| Crystal | Case | Functional | Remark | Result |
|---|---|---|---|---|
| HCHO(ads) → CH₂(ads) + O(ads) on NiSi(111) with mixed Ni/Si termination | - | harmonic transition-state theory on rev-vdW-DF2 | this method missed its lab check on barriers | decadic logarithm of the forward rate coefficient in s⁻¹ at 200 °C 5.5; decadic logarithm of the forward rate coefficient in s⁻¹ at 300 °C 6.8; decadic logarithm of the forward rate coefficient in s⁻¹ at 400 °C 7.8; log10 of the reverse rate constant in s⁻¹ at 300 °C, per site at unit coverages -2.7; log10 of the reactive sticking probability at 300 °C 0.0 |
| elementary step CH₂NC(CH₃)NC* + O* → CHNC(CH₃)NC* + OH* on Rh(111) | - | harmonic transition-state theory on RPBE//rev-vdW-DF2 | - | 200 °C forward rate constant per site at unit coverages, log10(k/s⁻¹) 2.7; 300 °C forward rate constant per site at unit coverages, log10(k/s⁻¹) 4.5; 400 °C forward rate constant per site at unit coverages, log10(k/s⁻¹) 5.7; log10 of the reverse rate constant in s⁻¹ at 300 °C, per site at unit coverages 4.6 |
| cyclo[CH₂CH₂CH₂CH₂CH₂]* → cyclo[CH₂CH₂CH₂CH₂CH]* + H* on Ir(211) | - | harmonic transition-state theory on RPBE//rev-vdW-DF2 | the reactant is unbound in this method, so this means little | decadic logarithm of the forward rate coefficient in s⁻¹ at 200 °C 5.9; decadic logarithm of the forward rate coefficient in s⁻¹ at 300 °C 6.9; decadic logarithm of the forward rate coefficient in s⁻¹ at 400 °C 7.6 |
| the reaction NH* → H* + N* on Mo(111) | - | harmonic transition-state theory on RPBE//rev-vdW-DF2 | - | decadic logarithm of the forward rate coefficient in s⁻¹ at 200 °C 6.9; decadic logarithm of the forward rate coefficient in s⁻¹ at 300 °C 8.0; decadic logarithm of the forward rate coefficient in s⁻¹ at 400 °C 8.8; log10 of the reverse rate constant in s⁻¹ at 300 °C, per site at unit coverages 3.3 |
| SiCl₃(ads) → SiCl₂(ads) + Cl(ads) on CoSi₂(110) with mixed Co/Si termination | - | harmonic transition-state theory on RPBE//rev-vdW-DF2 | - | decadic logarithm of the forward rate coefficient in s⁻¹ at 200 °C 10.7; decadic logarithm of the forward rate coefficient in s⁻¹ at 300 °C 11.0; decadic logarithm of the forward rate coefficient in s⁻¹ at 400 °C 11.2; log10 of the reverse rate constant in s⁻¹ at 300 °C, per site at unit coverages 11.1 |
| SiHI₂* → SiI₂* + H* on the Si-terminated NiSi₂(111) surface | - | harmonic transition-state theory on RPBE//rev-vdW-DF2 | a reactant or product has no intact minimum | decadic logarithm of the forward rate coefficient in s⁻¹ at 200 °C 7.1; decadic logarithm of the forward rate coefficient in s⁻¹ at 300 °C 8.2; decadic logarithm of the forward rate coefficient in s⁻¹ at 400 °C 9.0 |
| AlH(CH₃)₂I* → AlH(CH₃)₂* + I* on the Al-terminated Al₃Ti(110) surface | - | harmonic transition-state theory on rev-vdW-DF2 | this method missed its lab check on barriers; a bond is so stretched that an adsorbate may be little more than its pieces; the path may not begin at the reactant's pose | decadic logarithm of the forward rate coefficient in s⁻¹ at 200 °C 10.5; decadic logarithm of the forward rate coefficient in s⁻¹ at 300 °C 10.7; decadic logarithm of the forward rate coefficient in s⁻¹ at 400 °C 10.9 |
| reaction Ru(C6H6)(chd)* + O* → Ru(cyclo[CCHCHCHCHCH])(chd)* + OH* on Ru(0001) | chd: 1,3-cyclohexadiene | harmonic transition-state theory on RPBE//rev-vdW-DF2 | - | 200 °C forward rate constant per site at unit coverages, log10(k/s⁻¹) -1.8; 300 °C forward rate constant per site at unit coverages, log10(k/s⁻¹) 0.8; 400 °C forward rate constant per site at unit coverages, log10(k/s⁻¹) 2.6; log10 of the reverse rate constant in s⁻¹ at 300 °C, per site at unit coverages -8.9 |
| reaction Al(C2H5)(acac)* → Al(C2H5)* + acac* on Al-terminated θ-CuAl2(001) | acac: acetylacetonate | harmonic transition-state theory on rev-vdW-DF2 | this method missed its lab check on barriers; DFT didn't follow the whole path | decadic logarithm of the forward rate coefficient in s⁻¹ at 200 °C 3.4; decadic logarithm of the forward rate coefficient in s⁻¹ at 300 °C 5.0; decadic logarithm of the forward rate coefficient in s⁻¹ at 400 °C 6.1 |
| step from cyclo[C(O)CH₂CH₂CHCHCH₂CH₂CH]* and O* (initial state) to cyclo[C(O)CH₂CHCHCHCH₂CH₂CH]* and OH* (final state) on the Cu(111) facet | - | harmonic transition-state theory on optB88-vdW//rev-vdW-DF2 | the same calculation in rev-vdW-DF2 missed its lab check on barriers | 200 °C forward rate constant per site at unit coverages, log10(k/s⁻¹) 7.5; 300 °C forward rate constant per site at unit coverages, log10(k/s⁻¹) 8.4; 400 °C forward rate constant per site at unit coverages, log10(k/s⁻¹) 9.0; log10 of the reverse rate constant in s⁻¹ at 300 °C, per site at unit coverages 7.4 |
| splitting of adsorbed MoO₂Cl₂ into adsorbed MoO₂Cl and one Cl adatom on the Si-terminated (112) face of tetragonal MoSi₂ precovered with chlorine at an areal density of 8.1 atoms/nm² | simulation cell of 1.24 nm² in the surface plane | harmonic transition-state theory on RPBE//rev-vdW-DF2 | the surface itself rearranges; the layer rearranges into a higher form than its reference, and a lower one may exist; it may split as it lands; the layer has a lower arrangement that the search missed; may include a further rebuilding of the surface; no saddle was found on the path; may be too fast, as any rise to the separated fragments isn't counted; the reactant is unbound in this method, so this means little | decadic logarithm of the forward rate coefficient in s⁻¹ at 200 °C 7.8; decadic logarithm of the forward rate coefficient in s⁻¹ at 300 °C 8.9; decadic logarithm of the forward rate coefficient in s⁻¹ at 400 °C 9.7 |
| elementary step C₂H₅* + O* → CH₃CH* + OH* on Ni(111) | - | harmonic transition-state theory on r2SCAN+rVV10//rev-vdW-DF2 | the same calculation in rev-vdW-DF2 missed its lab check on barriers | 200 °C forward rate constant per site at unit coverages, log10(k/s⁻¹) 1.9; 300 °C forward rate constant per site at unit coverages, log10(k/s⁻¹) 3.9; 400 °C forward rate constant per site at unit coverages, log10(k/s⁻¹) 5.3; log10 of the reverse rate constant in s⁻¹ at 300 °C, per site at unit coverages 2.5 |